We ran r²SCAN on K4CrAgAs2 (Pmma) and found that its total magnetic moment per atom is 0.00 μB/atom. We ran r²SCAN on SmPd2As2 (I4/mmm) (remark: 4f moments left out) and found that its total magnetic moment per atom is 0.00 μB/atom. When antiperovskite Mn3PtN is calculated with GGA-PBE, the total magnetic moment per atom is 0.00 μB/atom. We ran r²SCAN on ReBe2 (P63/mmc) and found that its total magnetic moment per atom is 0.00 μB/atom. We ran r²SCAN on Ti3Co4Ge3 (Imm2) and found that its total magnetic moment per atom is 0.00 μB/atom. When CsAgI3 (I4/mmm) is calculated with r²SCAN, the total magnetic moment per atom is 0.00 μB/atom. When BiCuSeCl2 (Cmcm) is calculated with r²SCAN+rVV10, the total magnetic moment per atom is 0.00 μB/atom. We ran r²SCAN on CsFe2F6 (Fd-3m) and found that its total magnetic moment per atom is 0.00 μB/atom. We ran r²SCAN on MnFeCoAs (Cmcm) and found that its total magnetic moment per atom is 0.00 μB/atom. We ran GGA-PBE on Li3In2 (R-3m) and found that its total magnetic moment per atom is 0.00 μB/atom. We ran r²SCAN+rVV10 on BaMg2P2 (I4/mmm) and found that its total magnetic moment per atom is 0.00 μB/atom. When La3Ru2Si3 (Cmcm) is calculated with r²SCAN, the total magnetic moment per atom is 0.00 μB/atom. We ran GGA-PBE on SrCO3 (Pmmn) and found that its total magnetic moment per atom is 0.00 μB/atom. When CoNi4Ga6 (P4/mmm) is calculated with r²SCAN, the total magnetic moment per atom is 0.00 μB/atom. We ran rev-vdW-DF2 on CsLiTl2Cl6 (P3m1) and found that its total magnetic moment per atom is 0.00 μB/atom. We ran r²SCAN+U+rVV10 on CrVSCl3 (C2/c) and found that its total magnetic moment per atom is 0.00 μB/atom. When Dy4Ir7Sb6 (Im-3m) is calculated with GGA-PBE (remark: 4f moments left out), the total magnetic moment per atom is 0.00 μB/atom. When CrSbO3 (R-3) is calculated with r²SCAN, the total magnetic moment per atom is 0.00 μB/atom. We ran r²SCAN+rVV10 on NaAgF4 (I4/mcm) and found that its total magnetic moment per atom is 0.00 μB/atom. We ran r²SCAN+U+rVV10 on Na4Mn5O10 (C2/m) and found that its total magnetic moment per atom is 0.00 μB/atom. When NiFe2TcO6 (R32) is calculated with r²SCAN+U, the total magnetic moment per atom is 0.20 μB/atom. We ran r²SCAN on SrHg5In (I-4m2) and found that its total magnetic moment per atom is 0.00 μB/atom. When KYCo2O6 (P4/mmm) is calculated with r²SCAN, the total magnetic moment per atom is 0.47 μB/atom. When Hf5Sn2Sb2 (Cmcm) is calculated with r²SCAN, the total magnetic moment per atom is 0.00 μB/atom. We ran r²SCAN on CsPbTaO4 (Cm) and found that its total magnetic moment per atom is 0.00 μB/atom. We ran GGA-PBE on YNiSb (P6_3mc) and found that its total magnetic moment per atom is 0.00 μB/atom. We ran r²SCAN+U on Li3MnF7 (R3m) (remark: the magnetic order is undecided) and found that its total magnetic moment per atom is 0.00 μB/atom. We ran r²SCAN+rVV10 on Fe2HfBr10 (C2/m) and found that its total magnetic moment per atom is 0.00 μB/atom. We ran DFT-LDA on KCu4AsSe (R3m) and found that its total magnetic moment per atom is 0.00 μB/atom. We ran GGA-PBE on CdTe (Cmcm) and found that its total magnetic moment per atom is 0.00 μB/atom. When KTh2SbSe3 (Cc) is calculated with r²SCAN+rVV10, the total magnetic moment per atom is 0.00 μB/atom. When Ru2MnGe (P4/mmm) is calculated with r²SCAN (remark: the magnetic order is undecided), the total magnetic moment per atom is 0.78 μB/atom.